First-principles data

At the DFT-r2SCAN level, the (001) surface of Y4TiO4Se4 (C2/m) (ending in Se over Ti, from the bulk band edges) shows an ionization potential of 6.18 eV.